Computed values

PET-OMAD-S (machine-learned potential) run on In5GaAs2P4 (C2) finished: ΘD (elastic) = 278.7 K
LAK run on LiCa2NS (P4/mmm) (remark: doubtful) finished: direction-averaged hole mass mh (harmonic mean) = 1.076 m_e
MS0 run on HfTe2 (P63mc), +1% biaxial strain in the (0001) plane finished: density of states within about 0.2 eV of the Fermi energy = 0.223 states/eV per atom
SevenNet-0 (machine-learned potential) run on SrYNO (P4/mmm) finished: E_form = -2.08 eV/atom
PBEsol run on Sc6Bi2SbS3 (C2/m), uniaxial [010] strain of +1.6% finished: lowest zone-centre optic mode frequency (negative when imaginary) = 69.99 cm⁻¹
HSE12 run on ScPtPd2 (P4/mmm), pressurized to 10 GPa finished: density of states within about 0.2 eV of the Fermi energy = 0.350 states/eV per atom, mean Fermi speed = 6.680 10⁵ m/s
vdW-DF3-opt2 run on CaY2SnN (P4/mmm) finished: mean atomic volume = 21.8 Å3/atom
PBEsol run on V2Ni3 (I4/mmm) finished: elastic modulus C33 = 339.6 GPa, elastic modulus C44 = 140.2 GPa, Poisson's ratio νH in the Hill approximation = 0.332, longitudinal sound speed in the polycrystalline material = 6.459 km/s, polycrystalline shear wave velocity = 3.239 km/s, ΘD (elastic) = 483.4 K